Calculated properties

RPBE//r2SCAN+rVV10 predicts that the reaction Al(NMe2)2* + F* + HNMe2(g) → Al(NMe2)3* + HF(g) at a top Al atom (originally bonded to 5 F) on α-AlF3(01-12), five-coordinated site (1.92 nm² supercell) (remark: not checked against measurements; a state may be metastable) has a ΔE_uptake of the ligand of 1.91 eV.
LAK on r2SCAN geometries gives a Zn atom (bonded to 4 O; 3.36 Å from the defect) at an O vacancy holding two H (charge 0; as two H on metals; the missing O was bonded to 1 In and 2 Ga; nearest metals Ga at 2.0 Å, Ga at 2.0 Å, In at 2.4 Å, Zn at 2.9 Å and Zn at 3.0 Å) in a-InGaZnO4 (remark: such values missed their lab check; a learned potential made the glass) a ⁶⁷Zn C_Q of 22.0 MHz.